DFT results

monoclinic Al7GaN8 (Cm), carbon-on-nitrogen substitution (C_N), ordered alloy, substitution at a 2a site surrounded by 3 aluminum and 1 gallium atoms, on average 1.91 Å away | DD-RSH-CAM | distance from the C atom to its nearest neighbour, N (charge +3) 1.17 Å | displacement of the C atom from the lattice site (charge +3) 2.30 Å